rhombohedral Sn2Cu9Mg (R-3m, No. 166), Zn_Cu center (site 1 of 3), x_Zn = 11.1%
functional: vdW-DF3-opt1
DOS near EF (about ±0.4 eV): 0.314 states/eV per atom

tetragonal Al3Cu2Ru (P4/mmm, No. 123), neutral Vac_Al center (8-fold site), supercell of 24 atoms
functional: vdW-DF3-opt2
remark: doubtful
DOS near EF (about ±0.4 eV): 0.285 states/eV per atom

tetragonal Ga3ZnLa (I4mm, No. 107)
functional: HISS
DOS near EF (about ±0.4 eV): 0.197 states/eV per atom

Y2Fe3Al (R-3m), neutral Fe-on-Al antisite, 24-atom cell
functional: PBEsol
DOS near EF (about ±0.4 eV): 1.006 states/eV per atom
near-EF spin polarization: -31.31 %
largest local magnetic moment (spin contribution): 1.766 μB

CoPdSi (P4/nmm), neutral Pd vacancy, 24-atom cell
functional: LDA
DOS near EF (about ±0.4 eV): 0.898 states/eV per atom

triclinic Y6GeP2Se3 (P-1, No. 2), neutral Se_i center, supercell of 36 atoms
functional: r2SCAN
DOS near EF (about ±0.4 eV): 0.280 states/eV per atom

rhombohedral Ti3Zr2C5 (R-3m, No. 166)
functional: HISS
DOS near EF (about ±0.4 eV): 0.090 states/eV per atom

Sc4InS2 (Cmcm)
functional: HISS
DOS near EF (about ±0.4 eV): 0.458 states/eV per atom

tau-MnAl (P4/mmm), Co substituting for Mn, 1 in 16
functional: PBEsol
DOS near EF (about ±0.4 eV): 0.627 states/eV per atom
near-EF spin polarization: -44.65 %
largest local magnetic moment (spin contribution): 2.333 μB

YSi3 (I4/mmm)
functional: PBEsol
DOS near EF (about ±0.4 eV): 0.384 states/eV per atom

tetragonal Ta4N5 (I4/m, No. 87), Fe_Ta center, 1 out of 16
functional: PBEsol
DOS near EF (about ±0.4 eV): 0.215 states/eV per atom
near-EF spin polarization: -13.38 %
M_tot per cell: 3.231 μB
largest local magnetic moment (spin contribution): 2.840 μB

tetragonal Mo5W2Nb (I4/mmm, No. 139), neutral Vac_Mo center (next to 2 Mo, 2 Nb and 4 W), supercell of 32 atoms
functional: PBEsol
DOS near EF (about ±0.4 eV): 0.567 states/eV per atom

hexagonal NbTaC2 (P-6m2, No. 187)
functional: mBEEF
remark: doubtful
DOS near EF (about ±0.4 eV): 0.371 states/eV per atom

tetragonal NiCoCa2N2 (P42/mnm, No. 136), O_N center, 1 out of 8
functional: r2SCAN
DOS near EF (about ±0.4 eV): 0.373 states/eV per atom
near-EF spin polarization: 29.07 %
M_tot per cell: 5.01 μB
largest local magnetic moment (spin contribution): 1.519 μB

CrPd14Te (P4/mmm), neutral Pd vacancy (site 5 of 5), 32-atom cell
functional: PBEsol
DOS near EF (about ±0.4 eV): 1.208 states/eV per atom
near-EF spin polarization: 18.77 %
M_tot per cell: 5.23 μB
largest local magnetic moment (spin contribution): 3.022 μB

trigonal SnIn3Cu8 (P3m1, No. 156), neutral In_Cu center (site 1 of 4), supercell of 36 atoms
functional: SOGGA
DOS near EF (about ±0.4 eV): 0.270 states/eV per atom

Ti4MnCu (P4/mmm)
functional: r2SCAN+SOC
DOS near EF (about ±0.4 eV): 1.258 states/eV per atom

tetragonal Al2MoW (P4mm, No. 99), neutral Vac_Mo center, supercell of 32 atoms
functional: MS0
DOS near EF (about ±0.4 eV): 0.479 states/eV per atom

tetragonal Co3Ir2 (I4/mmm, No. 139), Ni_Ir center, 1 out of 10
functional: PBEsol
DOS near EF (about ±0.4 eV): 1.237 states/eV per atom
near-EF spin polarization: -26.35 %
M_tot per cell: 23.63 μB
largest local magnetic moment (spin contribution): 1.734 μB

tetragonal AlInSc2C (P4/mmm, No. 123)
functional: r2SCAN
DOS near EF (about ±0.4 eV): 0.233 states/eV per atom

monoclinic SnGe4 (C2/m, No. 12), neutral Vac_Ge center (site 4 of 4), supercell of 30 atoms
functional: r2SCAN+rVV10
DOS near EF (about ±0.4 eV): 0.216 states/eV per atom

tetragonal TaHfN (P4/nmm, No. 129)
functional: HSE06
DOS near EF (about ±0.4 eV): 0.334 states/eV per atom

NbRu2Al (Fm-3m)
functional: MS0
DOS near EF (about ±0.4 eV): 0.063 states/eV per atom

D019 Co3Mo (P63/mmc, No. 194)
functional: TM
DOS near EF (about ±0.4 eV): 0.843 states/eV per atom
near-EF spin polarization: 2.96 %
largest local magnetic moment (spin contribution): 0.486 μB